Simulation summary

With ωB97M-V//r2SCAN+rVV10, we obtain for SiCl4 adsorbed on fluorinated wurtzite ZnO(0001), with 5.6 bridging F per nm² (coverage 0.92 per nm², reacted: split into SiCl3 (on F) and Cl (on Zn), 1 Si-Cl bond opened) (remark: not checked against measurements; the slab has an unscreened polarization field; other products may be lower) an energy of reactive adsorption from the gas phase, negative for exothermic adsorption of -2.30 eV.
With rev-vdW-DF2//r2SCAN+rVV10, we obtain for Hf(OMe)4 adsorbed on dried amorphous SiO2, with strained, exposed Si and 1.4 free OH per nm² (coverage 0.69 per nm², reacted: split into HfC3H9O3 (on O and Si) and CH3O (on Si), 1 Hf-O bond opened) (remark: the same calculation in r2SCAN+rVV10 missed its lab check; one small patch, and a learned potential made the glass; counts from the monomer, though the vapour can be largely dimers; the surface is metastable, as it has a lower form; other products may be lower) an energy of reactive adsorption from the gas phase, negative for exothermic adsorption of -4.97 eV.
With ωB97M-V//r2SCAN+rVV10, we obtain for C2H4(ads) on Si0.5Ge0.5(100)-(2×1)-H, with two H per dimer, one on each atom (coverage 0.82 per nm², reacted: C2H5 (with H from the surface, on Si)) (remark: not checked against measurements; one random arrangement of the alloy; other products may be lower) an energy of reactive adsorption from the gas phase, negative for exothermic adsorption of -1.60 eV.
Calculations on adsorbed SiH4 on a bare monoclinic ZrO2 (-111) surface (coverage 0.75 per nm², reacted: split into SiH3 (on O) and H (on Zr), 1 Si-H bond opened) with HSE06-D3//r2SCAN+rVV10 (remark: not checked against measurements; other products may be lower) yield an energy of reactive adsorption from the gas phase, negative for exothermic adsorption of -1.00 eV.
Calculations on AlCl3 adsorbate on a clean AlN(10-10) substrate (coverage 1.08 per nm², reacted: split into AlCl2 (on Al and N) and Cl (on Al), 1 Al-Cl bond opened) with ωB97M-V//r2SCAN+rVV10 (remark: not checked against measurements; counts from the monomer, though the vapour can be largely dimers; other products may be lower) yield an energy of reactive adsorption from the gas phase, negative for exothermic adsorption of -4.49 eV.
Calculations on AlMe2Cl adsorbed on GaAs(110), with one OH on each top Ga and one H on each top As (coverage 0.74 per nm², reacted: AlC2H8OCl (with H2O from the surface, on Ga)) with r2SCAN+rVV10 (remark: not checked against measurements; counts from the monomer, though the vapour can be largely dimers; the surface is metastable, as it has a lower form; other products may be lower) yield an energy of reactive adsorption from the gas phase, negative for exothermic adsorption of -2.12 eV.
With r2SCAN+rVV10, we obtain for HCOOH on a (2×1)-O overlayer at threefold hollows on Mo(110), θ_O = 1/2 ML (coverage 0.89 per nm², reacted: split into CHO2 (on Mo) and H (on O), 1 O-H bond opened) (remark: not checked against measurements; other products may be lower) an energy of reactive adsorption from the gas phase, negative for exothermic adsorption of -1.60 eV.
With HSE06-D3//r2SCAN+rVV10, we obtain for SiCl4 on the monoclinic HfO2(-111) facet, hydroxylated with 2.3 terminal and 2.3 bridging OH per nm² and carrying 2.3 H2O per nm² (coverage 0.76 per nm², reacted: split into SiCl3 (on Hf and O) and Cl (unbound), 1 Si-Cl bond opened) (remark: not checked against measurements; other products may be lower) an energy of reactive adsorption from the gas phase, negative for exothermic adsorption of -2.82 eV.
Calculations on HBr on beta-Si3N4 (0001) having 6.0 NH2/nm² plus 6.0 NH/nm² (coverage 0.67 per nm², reacted: split into Br (unbound) and H (on N), 1 Br-H bond opened) with ωB97M-V//r2SCAN+rVV10 (remark: not checked against measurements; other products may be lower) yield an energy of reactive adsorption from the gas phase, negative for exothermic adsorption of -1.09 eV.
With r2SCAN+rVV10, we obtain for Zr(NMe2)4 adsorbed on bare W(110) (coverage 0.88 per nm², reacted: split into ZrC8H23N4 (on W) and H (on W), 2 C-H bonds opened and 1 Zr-H bond formed) (remark: this method missed its lab check; other products may be lower) an energy of reactive adsorption from the gas phase, negative for exothermic adsorption of -5.27 eV.
Calculations on SiMe3Cl adsorbed on bare Si(100), with buckled dimers (p(2×2)) (coverage 0.85 per nm², reacted: split into SiC3H9 (on Si) and Cl (on Si), 1 Si-Cl bond opened) with rev-vdW-DF2//r2SCAN+rVV10 (remark: the same calculation in r2SCAN+rVV10 missed its lab check; other products may be lower) yield an energy of reactive adsorption from the gas phase, negative for exothermic adsorption of -2.18 eV.
Calculations on Ta(NMe2)5 adsorbed on Ru(0001), with a full layer of H in fcc hollows (coverage 0.99 per nm², reacted: TaC10H31N5 (with H from the surface, unbound)) with rev-vdW-DF2 (remark: not checked against measurements; other products may be lower) yield an energy of reactive adsorption from the gas phase, negative for exothermic adsorption of -1.15 eV.
Calculations on AlMeCl2 adsorbed on Ir(111), with a quarter layer of O in fcc hollows (2×2) (coverage 0.98 per nm², reacted: split into AlCl2 (on Ir and O) and CH3 (on O), 1 Al-C bond opened) with r2SCAN+rVV10 (remark: not checked against measurements; counts from the monomer, though the vapour can be largely dimers; other products may be lower) yield an energy of reactive adsorption from the gas phase, negative for exothermic adsorption of -3.23 eV.
Calculations on TiCl4 adsorbate on the clean (111) surface of nickel (coverage 1.20 per nm², reacted: split into TiCl3 (on Ni) and Cl (on Ni), 1 Ti-Cl bond opened) with vdW-DF2 (remark: the same calculation in r2SCAN+rVV10 missed its lab check; other products may be lower) yield an energy of reactive adsorption from the gas phase, negative for exothermic adsorption of -1.11 eV.
With r2SCAN+rVV10, we obtain for adsorbed GeCl4 on clean anatase-TiO2(101) (coverage 0.86 per nm², reacted: split into GeCl3 (on O and Ti) and Cl (on Ti), 1 Ge-Cl bond opened) (remark: not checked against measurements; other products may be lower) an energy of reactive adsorption from the gas phase, negative for exothermic adsorption of -1.26 eV.
Calculations on WF6 on the bare (111) surface of bixbyite In2O3 (coverage 0.56 per nm², reacted: split into WF5 (on In and O) and F (on In), 1 W-F bond opened) with RPBE-D3//r2SCAN+rVV10 (remark: not checked against measurements; other products may be lower) yield an energy of reactive adsorption from the gas phase, negative for exothermic adsorption of -2.45 eV.
With rev-vdW-DF2//r2SCAN+rVV10, we obtain for Si2H6 on amorphous InGaZnO4 with 6.9 OH/nm² (coverage 0.86 per nm², reacted: split into SiH4 (unbound) and SiH2 (on O), 1 Si-Si and 1 Si-H bonds opened and 1 Si-H bond formed) (remark: not checked against measurements; electrons probably enter the slab's conduction band, so it's sensitive to the cell and method; one small patch, and a learned potential made the glass; the surface is metastable, as it has a lower form; other products may be lower) an energy of reactive adsorption from the gas phase, negative for exothermic adsorption of -1.45 eV.
With rev-vdW-DF2//r2SCAN+rVV10, we obtain for the HBr adsorbate on an a-Si2N2O slab (areal densities in nm⁻²: NH2 = 1.7, OH = 3.4, NH = 3.4) (coverage 0.85 per nm², reacted: split into Br (unbound) and H (on N), 1 Br-H bond opened) (remark: not checked against measurements; one small patch, and a learned potential made the glass; the surface is metastable, as it has a lower form; other products may be lower) an energy of reactive adsorption from the gas phase, negative for exothermic adsorption of -1.12 eV.
Calculations on ZnEt2 adsorbed on fluorinated β-Ga2O3(010), with 2.9 terminal F and 8.7 bridging F per nm² (coverage 0.73 per nm², reacted: split into ZnC2H5 (on F) and C2H5 (on Ga), 1 Zn-C bond opened) with ωB97M-V//r2SCAN+rVV10 (remark: not checked against measurements; the surface is metastable, as it has a lower form; other products may be lower) yield an energy of reactive adsorption from the gas phase, negative for exothermic adsorption of -2.67 eV.
With r2SCAN+rVV10, we obtain for SiCl2 adsorbed on bare α-Al2O3(0001) (coverage 0.73 per nm², reacted: split into Si (on O) and 2 × Cl (on Al), 2 Si-Cl bonds opened) (remark: not checked against measurements) an energy of reactive adsorption from the gas phase, negative for exothermic adsorption of -4.17 eV.
With r2SCAN+rVV10, we obtain for Hacac (enol) on bare MgO(100) (coverage 0.71 per nm², reacted: split into C5H7O2 (on Mg) and H (on O), 1 O-H bond opened) (remark: other products may be lower) an energy of reactive adsorption from the gas phase, negative for exothermic adsorption of -1.45 eV.
With rev-vdW-DF2, we obtain for WCl6 adsorbed on clean cubic TaN(100) (distorted) (coverage 0.65 per nm², reacted: split into WCl3 (on N and Ta) and 3 × Cl (on Ta), 3 W-Cl bonds opened) (remark: the same calculation in r2SCAN+rVV10 missed its lab check; the thin slab distorts; the surface is metastable, as it has a lower form; other products may be lower) an energy of reactive adsorption from the gas phase, negative for exothermic adsorption of -7.45 eV.
Calculations on SiMe3(NHSiMe3) adsorbed on bare Co(0001) (coverage 0.68 per nm², reacted: split into Si2C5H16N (on Co) and CH3 (on Co), 1 Si-C bond opened) with rev-vdW-DF2 (remark: the same calculation in r2SCAN+rVV10 missed its lab check; other products may be lower) yield an energy of reactive adsorption from the gas phase, negative for exothermic adsorption of -1.50 eV.
With vdW-DF2, we obtain for SOCl2 on the bare (010) surface of orthorhombic NiSi (Pnma, b the shortest lattice parameter) (coverage 0.89 per nm², reacted: split into SO (on Ni and Si) and 2 × Cl (on Si), 2 S-Cl bonds opened) (remark: not checked against measurements; the thin slab distorts; the surface is metastable, as it has a lower form; other products may be lower) an energy of reactive adsorption from the gas phase, negative for exothermic adsorption of -5.10 eV.